First-principles data

[HSE06 ΔSCF on r²SCAN+rVV10 geometries] hydroxylated (-111) surface of monoclinic ZrO2 with 4.5 bridging OH groups per nm², C atom (in C3H9NOZr; bonded to 3 H and N) of the adsorbed product of the step (O)2Zr(NEtMe)2* + H2O → (O)2Zr(NEtMe)(OH)* + HNEtMe (earlier: Zr(NEtMe)4 binds at O-H and loses NEtMe as HNEtMe, then the grafted group loses NEtMe as HNEtMe to another O-H), 0.75 nm⁻² coverage (remark: not checked against measurements; the product may have lower forms): carbon 1s core-level binding-energy shift relative to gas-phase TEMAZ C bonded to 3 H and N, averaged over 4 atoms = -0.50 eV
[a collision-limit estimate on ωB97M-V//PBE0-D3(BJ)] gas-phase reaction V(SiMe3)Cl3 → VCl3 + SiMe3 (remark: not checked against measurements): common logarithm of an upper bound on the high-pressure-limit rate constant in s⁻¹ at 200 °C = 1.2, common logarithm of an upper bound on the high-pressure-limit rate constant in s⁻¹ at 300 °C = 4.4, common logarithm of an upper bound on the high-pressure-limit rate constant in s⁻¹ at 400 °C = 6.6
[r²SCAN on HSE06 geometries] baddeleyite-type HfO2, nearest-neighbor C_O–Sc_Hf pair, charge 0, spin 1/2, on the O site with 3 Hf at a mean 2.08 Å, about C1 symmetry, nucleus: O with 4 Hf at 2.11 to 2.27 Å, 2.55 Å from the atom with the most spin: integrated spin magnetization in the atom's Voronoi volume = 0.031 electrons
[PBE0-D3(BJ)/SMD//B3LYP-D4] the aqueous cleavage of the Si-O bond of Si(OH)3-OH by OH⁻, 6 further explicit waters, etchant at 1 mol/L, associative path (remark: this method missed its lab check): Δ‡G at 25 °C (greatest increase from the reactants or any preceding local minimum) = 62.3 kJ/mol, log10 of the Eyring rate constant per bond (s⁻¹) at 25 °C and 1 M etchant = 1.9